Zr at the Σ11 (332)[1-10] symmetric tilt grain boundary in fcc Cu, most stable site, one solute atom per 1.20 nm² / r²SCAN / shortest Zr–Cu interatomic distance involving the solute 2.61 Å / Zr solute charge from Bader analysis 1.57 e / volume of the Voronoi polyhedron around the Zr solute 14.5 Å3